Simulation summary

- Ga2NAs (space group P-4m2, No. 115), under +2.25% shear between [100] and [001]: DFT (PBEsol) mean distance to the nearest neighbour 2.129 Å, shortest distance from As to its first shell of neighbours 2.357 Å, longest distance from As to its first shell of neighbours 2.379 Å